{"compound": "the transition state of the gas-phase reaction HfCp2Cl2 + SiH3OH → Hf(OSiH3)Cp2Cl + HCl", "system": "singlet path; second reactant: a molecular model of a lone silanol, in its smallest model; surface modeled: silica", "method": "ωB97X-D3(BJ)", "r_H–Cl (forming bond) [Å]": 1.63, "H–Cl Mayer bond order (forming bond)": 0.45}